Computed values

When the band of the O-H stretch of weakly hydrogen-bonded OH bonded to Si (the higher in wavenumber of 2 such; 2 modes per cell) at the reacting site before the step O-H* + Hf(MeCp)2Me(OMe) → O-Hf(MeCp)2(OMe)* + CH4 on hydroxylated (101) face of α-cristobalite SiO2 with 4.9 OH nm⁻² present as single silanols (lateral cell size 1.6 nm²) is calculated with rev-vdW-DF2, the mean length of the stretching bonds is 0.976 Å.
We ran rev-vdW-DF2 on the band of the Zr-O stretch of O bonded to Hf and Zr (mixed with the antisymmetric Zr-O stretch of O bonded to Hf and three Zr; one mode per cell) at the reacting site before the step O-H* + O-HfCl3* → (O)2HfCl2* + HCl (earlier: HfCl4 binds at O-H and loses Cl as HCl) on hydroxylated monoclinic ZrO2(-111), with 4.5 bridging OH per nm² (1.3 nm² cell) and found that its mean length of the stretching bonds is 2.018 Å.
When the band of the antisymmetric W-C stretch of C bonded to O, Ru and three W (one mode per cell) at the reacting site after the step Ru(dmbd)(CO)3 → Ru(dmbd)(CO)2* + CO* (dmbd = 2,3-dimethylbutadiene) on bare tungsten (110) substrate (lateral cell size 1.1 nm²) is calculated with rev-vdW-DF2 (remark: the product may have lower forms), the mean length of the stretching bonds is 2.147 Å.
When the band of the symmetric N-H stretch of hydrogen-bonded NH2 bonded to Si (mixed with the antisymmetric N-H stretch of weakly hydrogen-bonded NH2 bonded to Si; one mode per cell) at the reacting site before the step N-H* + SiMe3(NMe2) → N-SiMe3* + HNMe2 on amorphous Si3N4 surface terminated with 4.3 NH2 and 4.3 NH groups per nm² (lateral cell size 1.2 nm²) is calculated with rev-vdW-DF2 (remark: one small patch, and a learned potential made the glass), the mean length of the stretching bonds is 1.018 Å.
We ran r²SCAN+rVV10 on the band of the symmetric N-C stretch of CH3 bonded to N (one mode per cell) at the reacting site after the step SiMe3(NMe2) → SiMe3* + NMe2* on bare Cu(111) (0.9 nm² cell) (remark: the product may have lower forms) and found that its mean length of the stretching bonds is 1.465 Å and its Cartesian force constant between the bond's two atoms (along the bond) is 18.3 eV/Å².
We ran rev-vdW-DF2 on the band of the symmetric Ge-H stretch of GeH3 bonded to Ge (one mode per cell) at the reacting site after the step Ge2H6(g) → Ge2H5* + H* (at the two atoms of one dimer (bare Si and bare Si)) on otherwise H-covered Si(001)-2×1 (2.4 nm² cell) (remark: the product may have lower forms) and found that its mean length of the stretching bonds is 1.541 Å.
When the band of the symmetric N-H stretch of NH2 bonded to Mo and N (one mode per cell) at the reacting site after the step N2H4 → NHNH2* + H* (N2H4 dissociates at a bond to H) on Mo(110), with half a layer of O in threefold hollows (2×1) (1.1 nm² cell) is calculated with r²SCAN+rVV10 (remark: the product may have lower forms), the mean length of the stretching bonds is 1.022 Å and the Cartesian force constant between the bond's two atoms (along the bond) is 38.0 eV/Å².
When the band of the Ga-O stretch of OH bonded to Ga and Mo (one mode per cell) at the reacting site after the step O-H* + MoO2Cl2 → O-MoO2Cl* + HCl on amorphous InGaZnO4 with 6.9 OH per nm² (1.2 nm² cell) is calculated with r²SCAN+rVV10 (remark: one small patch, and a learned potential made the glass; the product may have lower forms), the mean length of the stretching bonds is 1.859 Å and the Cartesian force constant between the bond's two atoms (along the bond) is 12.7 eV/Å².
We ran GGA-PBEsol on the band of the C-H stretch of CH3 bonded to N (the highest in wavenumber of 3 such; 3 modes per cell) at the reacting site after the step Hf(NMe2)4 → Hf(NMe2)3* + NMe2* on bare Ge(100), with buckled dimers (p(2×2)) (1.3 nm² cell) (remark: another conformer than in r2SCAN+rVV10; the product may have lower forms) and found that its mean length of the stretching bonds is 1.111 Å.
We ran GGA-PBEsol on the band of the antisymmetric Ag-N stretch of N bonded to two Ag and two C (mixed with the torsion of CH3 bonded to N; skeletal bend at N bonded to two Ag and two C; one mode per cell) at the reacting site after the step SiMe3(NMe2) → SiMe3* + NMe2* on bare silver (111) substrate (lateral cell size 1.2 nm²) (remark: the product may have lower forms) and found that its mean length of the stretching bonds is 2.258 Å.
We ran GGA-PBEsol on the band of the antisymmetric Hf-O stretch of O bonded to three Hf and Mo (mixed with the antisymmetric Mo-F stretch of F bonded to Hf and Mo; the lower in wavenumber of 2 such; one mode per cell) at the reacting site after the step O-H* + MoF6 → O-MoF5* + HF on hydroxylated monoclinic HfO2(-111) with terminal and bridging OH densities of 2.3 and 2.3 nm⁻² respectively (lateral cell size 1.3 nm²) (remark: other bonds also changed, which the equation doesn't show; the product may have lower forms) and found that its mean length of the stretching bonds is 2.485 Å.
We ran rev-vdW-DF2 on the band of the symmetric N-C stretch of CH3 bonded to N (3 modes per cell) at the reacting site after the step O-H* + Hf(NMe2)4 → O-Hf(NMe2)3* + HNMe2 on 4H-SiC(0001) slab with one OH adsorbed on every first-layer Si atom (lateral cell size 1.0 nm²) (remark: an idealized termination; the product may have lower forms) and found that its mean length of the stretching bonds is 1.461 Å.
When the band of the symmetric N-C stretch of CH3 bonded to N (4 modes per cell) at the reacting site after the step Hf(NMe2)4 → Hf(NMe2)3* + NMe2* on bare iridium (111) substrate (lateral cell size 1.0 nm²) is calculated with r²SCAN+rVV10 (remark: the product may have lower forms), the mean length of the stretching bonds is 1.463 Å and the Cartesian force constant between the bond's two atoms (along the bond) is 18.3 eV/Å².
When the band of the C-H stretch of CH3 bonded to two Ru (the higher in wavenumber of 2 such; one mode per cell) at the reacting site after the step AlMe3 → AlMe2* + Me* on bare ruthenium (0001) substrate (lateral cell size 1.0 nm²) is calculated with r²SCAN+rVV10 (remark: the product may have lower forms), the mean length of the stretching bonds is 1.098 Å and the Cartesian force constant between the bond's two atoms (along the bond) is 29.0 eV/Å².
We ran rev-vdW-DF2 on the band of the Au-Si stretch of Si bonded to Au and three C (mixed with the skeletal bend at Si bonded to Au and three C; one mode per cell) at the reacting site after the step SiMe3(NMe2) → SiMe3* + NMe2* on bare Au(111) (1.2 nm² cell) (remark: the real surface's full reconstruction is left out; the product may have lower forms) and found that its mean length of the stretching bonds is 2.425 Å.
When the band of the antisymmetric Al-N stretch of NH bonded to three Al (2 modes per cell) at the reacting site after the step N-H* + N-Hf(NH2)3* → (N)2Hf(NH2)2* + NH3 (earlier: HfCl4 binds at N-H and loses Cl as HCl, then NH3 replaces the grafted group's Cl with NH2, releasing HCl (three times)) on AlN(10-10) passivated with one NH2 group on every outermost Al and one H atom on every outermost N (lateral cell size 0.9 nm²) is calculated with r²SCAN+rVV10 (remark: the product may have lower forms), the mean length of the stretching bonds is 1.884 Å and the Cartesian force constant between the bond's two atoms (along the bond) is 9.8 eV/Å².